Simulation summary

Formula & Symmetry & System & Method & Remark & Result \\
\hline
monoclinic HfO2 & P21/c & interstitial Mo & r2SCAN & - & closest molybdenum–oxygen distance, charge state +6 1.85 Å; closest molybdenum–oxygen distance, charge state +5 1.90 Å; closest molybdenum–oxygen distance, charge state +3 2.04 Å; closest molybdenum–oxygen distance, charge state +2 2.06 Å; closest molybdenum–oxygen distance, charge state +1 2.10 Å; closest molybdenum–oxygen distance, charge state 0 2.12 Å \\
rutile O$_{2}$Sn & P4$_{2}$/mnm & $\mathrm{Mo_{i}}$ & HSE06 & this charge state isn't settled & closest molybdenum–oxygen distance, charge state +3 2.02 Å; closest molybdenum–oxygen distance, charge state +2 2.02 Å \\
β-Ga$_{2}$O$_{3}$ & - & $\mathrm{Mo_{i}}$ & HSE06 & this charge state isn't settled & closest molybdenum–oxygen distance, charge state +6 1.74 Å; closest molybdenum–oxygen distance, charge state +5 1.92 Å; closest molybdenum–oxygen distance, charge state +4 1.98 Å; closest molybdenum–oxygen distance, charge state +3 2.00 Å; closest molybdenum–oxygen distance, charge state +2 1.99 Å \\
polar orthorhombic O$_{2}$Zr & - & $\mathrm{Mo_{i}}$ & HSE06 & this charge state isn't settled & closest molybdenum–oxygen distance, charge state +6 1.83 Å; closest molybdenum–oxygen distance, charge state +5 1.85 Å; closest molybdenum–oxygen distance, charge state +4 1.93 Å; closest molybdenum–oxygen distance, charge state +3 2.01 Å; closest molybdenum–oxygen distance, charge state +2 2.03 Å; closest molybdenum–oxygen distance, charge state +1 2.08 Å \\